First-principles data

At the DFT-PBEsol level, the iridium monoboride(001) surface (#62) (8.1 Å film) shows a WF of 5.08 eV.

At the DFT-PBEsol level, a neutral Zn vacancy defect (VZn) in Zn2HgSeTe2 (#119) (30-atom cell) shows a mean radial displacement of the defect's first coordination shell (positive outward) of -0.165 Å and a largest atomic shift in the host crystal of 0.335 Å.

According to DFT-PBEsol, Bi3Ir4SbSe4 (#146) has a strong-absorption onset (α = 10 μm⁻¹) of 1.289 eV, an optical reflectivity at a wavelength of 589 nm of 51.77 %, a real refractive index (589 nm) of 4.642, an Im(ñ) at 589 nm of 2.582, a real refractive index (193 nm) of 1.485 and an Im(ñ) at 193 nm of 2.406.

At the DFT (r2SCAN) level, SnGe6 (R-3m) shows a near-Fermi-level density of states (DOS, window half-width ≈ 0.4 eV) of 0.042 states/eV per atom.

According to DFT-PBEsol, Ag substituting for Au in Co2AuSi4 (R-3m) (1 in 4) has a near-Fermi-level density of states (DOS, window half-width ≈ 0.4 eV) of 0.398 states/eV per atom.

At the mBEEF level, CaPt2In (P63/mmc) shows a near-Fermi-level density of states (DOS, window half-width ≈ 0.2 eV) of 0.393 states/eV per atom.

According to r2SCAN+rVV10, NiPt2Cs2Se4 (#69) has a calculated bandgap of 0.93 eV.

At the MACE-MPA-0+D3(BJ) (machine-learned potential) level, neutral Li on the Ge site (LiGe) in PdLuLiGe (#216) (32-atom cell, from the pure elements) shows a defect formation enthalpy ΔH_f of 2.43 eV.

According to SevenNet-0 (machine-learned potential), TiHf5Si6 (#5) has a formation energy per atom of -0.83 eV atom⁻¹.

According to HSE06+D3, GaAlS2F2 (#6) has a crystallographic density D_x of 2.839 g cm⁻³, an average nearest-neighbour interatomic distance of 1.897 Å, a mean Ga NN distance of 1.762 Å and a mean Al NN distance of 1.651 Å.

According to DFT-PBEsol, the La3Sb(111) surface (#221) (8.5 Å film) has a WF of 2.94 eV.

At the DFT-PBEsol level, AuMgBa2 (#123) shows a near-Fermi-level density of states (DOS, window half-width ≈ 0.2 eV) of 1.068 states/eV per atom, a G_VRH of 12.46 GPa, a VRH-averaged elastic modulus E of 32.10 GPa, an elastic stiffness constant C11 of 42.46 GPa, an elastic stiffness constant C12 of 18.28 GPa and an elastic stiffness constant C13 of 19.37 GPa.

At the DFT-PBEsol level, a F-for-O substitution (FO) (next to 1 Ca and 2 Sn) in SnCaK2O4 (#10) (1 in 16) shows a substitutional energy of -0.23 eV.

At the DFT-PBEsol level, a neutral Ga vacancy defect (VGa) (next to 2 Ga and 8 Nb) in Sn3Ga3Nb10 (#1) (32-atom cell, from the pure elements) shows a defect formation enthalpy ΔH_f of 3.29 eV.

At the DFT (r2SCAN) level, a Sn-for-P substitution (SnP) in CrLaP2O8 (#147) (1 in 6) shows a net spin magnetisation per cell of 8 Bohr magnetons and a largest local spin magnetic moment μ_spin of 2.269 Bohr magnetons.

According to vdW-DF3-opt2, Al2Ga5As3Sb4 (#44) has a calculated highest occupied to lowest unoccupied eigenvalue gap of 0.000 eV.

At the r2SCAN+SOC level, a neutral Si vacancy defect (VSi) in Cr3Zr2Si (#194) (36-atom cell) shows a near-Fermi-level density of states (DOS, window half-width ≈ 0.4 eV) of 0.962 states/eV per atom.

According to DFT (r2SCAN), the Ga4Co2Zr3(010) surface (#12) (8.1 Å film) has a near-Fermi-level density of states (DOS, window half-width ≈ 0.2 eV) of 0.684 states/eV per atom.

At the DFT-PBEsol level, Bi substituting for Sn in Ni3Sn (P63/mmc) (1 in 6) (remark: doubtful: the average over energy may be far from the value at the Fermi level itself, and can even change the other way) shows a near-Fermi-level density of states (DOS, window half-width ≈ 0.4 eV) of 0.826 states/eV per atom.

According to DFT-PBEsol, Cr2CaSe4 (#10) has a largest local spin magnetic moment μ_spin of 2.937 Bohr magnetons.

At the TASK level, the Cu6Sr2As5(101) surface (#139) (4.1 Å film) shows a WF of 3.25 eV.

At the mBEEF level, the (0001) surface of Pt2Te (P63/mmc) (17.4 Å film) shows a near-Fermi-level density of states (DOS, window half-width ≈ 0.2 eV) of 0.375 states/eV per atom.

At the SevenNet-0 (machine-learned potential) level, a neutral Mn vacancy defect (VMn) in ZnMnZr2 (#123) (32-atom cell, from the pure elements) shows a defect formation enthalpy ΔH_f of 0.95 eV.

According to DFT-PBEsol, a (110) film of CuAuPd4 (about 12 Å thick, with Ag for the outermost Au) has a WF of 5.09 eV.